{"formula": "In6Ga2Te7S", "sg": "Amm2", "case": "+2% uniaxial strain along [100], other dimensions held", "xc": "r2SCAN", "mean nearest-neighbour distance [Å]": 2.859, "minimum first-shell distance around S [Å]": 2.502, "maximum distance from S to its first-shell neighbors [Å]": 2.502}
{"formula": "In2PCl2I", "case": "free-standing 2D crystal", "xc": "PBEsol", "mean nearest-neighbour distance [Å]": 2.643, "out-of-plane distance between the outermost atoms [Å]": 9.024, "lattice parameter a [Å]": 3.808, "b [Å]": 7.357, "average distance from the In site to its first coordination shell [Å]": 2.824}
{"formula": "TiS", "sg": "P4/nmm", "case": "on the lattice of ZrS", "xc": "PBE", "mean nearest-neighbour distance [Å]": 2.458, "mean bond length between the Ti site and its 6 nearest neighbours [Å]": 2.656}
{"formula": "WMoSe2Te2", "sg": "P3m1", "case": "+2.25% shear strain between [11-20] and [0001]", "xc": "PBE+D3(BJ)", "mean nearest-neighbour distance [Å]": 2.598, "minimum first-shell distance around Se [Å]": 2.536, "maximum distance from Se to its first-shell neighbors [Å]": 2.549}